Computed values

ordered Mg0.25Zn0.75O (Pmn21, No. 31), carriers: both; HSE06; greater of the two carriers' density-of-states masses in HSE06: 3.45 mₑ